{"formula": "diffusion of the pair of substitutional B and a vacancy on Si sites along the (110) twin boundary in MnP-type NiSi", "xc": "r2SCAN", "remark": "not checked against measurements", "point-defect segregation energy from bulk NiSi (negative if exothermic) [eV]": -1.00}